Simulation summary

a-Al<sub>0.7</sub>Ta<sub>0.3</sub>O<sub>1.8</sub>/GaN; DFT (r2SCAN) (remark: a learned potential made the glass); insulator mass density ρ: 4.653 g/cm^3; electronic contribution to the insulator's dielectric constant: 3.093
antiperovskite PdCo<sub>3</sub>N; DFT (r2SCAN); stiffness coefficient c<sub>44</sub>: 56.6 GPa
BaGeS<sub>2</sub> (P2<sub>1</sub>/c), n-type carriers; r²SCAN+SOC; maximum PF/τ at room temperature with a Seebeck coefficient of at least 100 μV/K in magnitude: 10 ×10¹⁰ W/(m K² s)
IrV<sub>2</sub>Si<sub>2</sub> (P4/mbm); DFT (r2SCAN); Ir quadrupolar coupling magnitude: 152 MHz; frequency of the uppermost Ir NQR line: 76.0 MHz; V<sub>zz</sub> at the Si nucleus: 2.16 ×10²¹ V/m²
NiCo<sub>2</sub>Hf<sub>2</sub> (Immm); DFT (r2SCAN); Néel temperature: 182 K; maximum magnon velocity: 60 km/s
a-Si<sub>0.6</sub>Ge<sub>0.4</sub>O<sub>2</sub>/ML MoS<sub>2</sub>; r²SCAN with hybrid band edges (remark: a learned potential made the glass; this method failed its lab check); electron barrier from the semiconductor into the insulator: 1.994 eV; hole barrier from the semiconductor into the insulator: 4.46 eV
Mg6AgAu (P-6m2); DFT (r2SCAN); V<sub>zz</sub> at the Au nucleus: -6.05 ×10²¹ V/m²; EFG asymmetry (Au): 0.00; Au quadrupolar coupling magnitude: 80.0 MHz; frequency of the uppermost Au NQR line: 40.0 MHz
rhombohedral LaAlO3 (R-3c), N on O's site next to N on O's site; PBE0; E(4+/3+) - E<sub>VBM</sub>: 1.48 eV; E(3+/2+) - E<sub>VBM</sub>: 2.11 eV; E(2+/+) - E<sub>VBM</sub>: 2.68 eV; E(+/0) - E<sub>VBM</sub>: 2.86 eV; E(0/2-) - E<sub>VBM</sub>: 2.97 eV
Zn<sub>3</sub>Au<sub>2</sub>Cu<sub>3</sub> (Pmmm); DFT (r2SCAN); V<sub>zz</sub> at the Au nucleus: 5.29 ×10²¹ V/m²; EFG asymmetry (Au): 0.91; Au quadrupolar coupling magnitude: 70.0 MHz; frequency of the uppermost Au NQR line: 39.5 MHz
Al<sub>3</sub>CuCo<sub>2</sub> (P4/mmm); r²SCAN+SOC; orbital moment of Co for a-axis magnetisation: 0.027 μB; orbital moment per Co atom (M ∥ c): 0.026 μB
Mg<sub>2</sub>Sr<sub>3</sub>Ba<sub>2</sub> (Cmmm); DFT (r2SCAN); resistivity × MFP, worst axis: 144 ×10⁻¹⁶ Ω m²
Rh<sub>3</sub>Ni<sub>2</sub>Cr (Cmmm); r²SCAN+SOC; magnetic anisotropy constant K: 1.27 MJ/m³; MCA energy: 0.20 meV per magnetic atom
Zn<sub>4</sub>MgS<sub>5</sub> (P3m1), n-type carriers; r²SCAN+SOC; thermoelectric power at 600 K and a carrier density of 1e+18 cm⁻³: -380 μV K⁻¹; thermoelectric power at 600 K and a carrier density of 1e+19 cm⁻³: -191 μV K⁻¹; thermoelectric power at 600 K and a carrier density of 1e+20 cm⁻³: -66 μV K⁻¹
Ba<sub>2</sub>YC<sub>2</sub>O<sub>6</sub>F<sub>3</sub> (Pbcn), sulfur incorporated on the fluorine sublattice (S<sub>F</sub>), 8d (0.09, 0.15, 0.58), at the defect's most favourable chemical potentials; r²SCAN with HSE06 band edges (remark: further charges may be stable); formation energy (charge +2, Fermi level at VBM): -1.01 eV; formation energy (charge +1, Fermi level at VBM): -0.11 eV
Ca<sub>3</sub>TeS<sub>2</sub> (P-3m1); r²SCAN+SOC; intrinsic electron or hole concentration at 600 K: 1.5e+14 cm⁻³
monoclinic Bi<sub>2</sub>In<sub>4</sub>S<sub>9</sub>(101) with a monoclinic As<sub>2</sub>Te<sub>3</sub>(100) overlayer; r²SCAN+rVV10 with HSE06 band edges (remark: this method missed its lab check); electron barrier from the substrate into the film: -0.61 eV